{"compound": "CaMg4Pd", "space_group": "Cmcm", "method": "r²SCAN", "density [g/cm^3]": 2.86, "crystal binding energy relative to isolated atoms [eV atom⁻¹]": 2.48, "D(EF) [per eV per atom]": 0.496}
{"compound": "Ag2Sb4Te3", "space_group": "P-3m1", "method": "r2SCAN, from the optical spectrum", "conduction-electron plasma energy [eV]": 5.51}